Computed values

## SiO<sub>2</sub>(101) (α-cristobalite, 4.9 single silanols/nm²), band of the rock of CH2 bonded to C and Ru (mixed with the wag of CH2 bonded to C and Ru; one mode per cell) at the reacting site after the step O-H* + Ru(EtCp)(dmpd) → O-Ru(dmpd)* + EtCpH (dmpd = 2,4-dimethylpentadienyl), 1.6 nm² supercell
r2SCAN+rVV10 results
remark: such values missed their lab check in r2SCAN+rVV10; the product may have lower forms
harmonic wavenumber: 1022 cm-1